First-principles data

Within r2SCAN+rVV10, AlAg2BSe4 in I-4, #82 is found to have a density of 5.49 g/cm³, an energy above competing phases of 33 meV/atom and a cohesive energy of 3.81 eV/atom.